| compound | case | functional | remark | result |
|---|---|---|---|---|
| OH/H-terminated Ge(100)-(2×1) (one of each per dimer, all OH on the same side of the dimer row) | surface O atom (bonded to H and Ge, and to Zr of the adsorbate; 0.1 Å above the adsorbate-free surface's top heavy atom) beside the adsorbed product of the step O-H* + ZrCl4 → O-ZrCl3* + HCl, surface coverage 0.78 nm⁻² | r²SCAN+rVV10 | the product may have lower forms | O-H bond distance 0.97 Å; O-Ge bond distance 1.90 Å; surface–adsorbate O–Zr bond length 2.26 Å |
| silanol-terminated SiO<sub>2</sub> (α-cristobalite, (101) face) with 4.9 single ≡Si–OH sites per nm² | surface O atom (bonded to H and Si, and to Sc of the adsorbate; 0.2 Å above the adsorbate-free surface's top heavy atom) beside intact adsorbed Sc(MeCp)3, surface coverage 0.61 nm⁻² | r²SCAN+rVV10 | partly dissociated, with a bond stretched by over 18% | O-H bond distance 0.97 Å; O-Si bond distance 1.65 Å; surface–adsorbate O–Sc bond length 2.34 Å |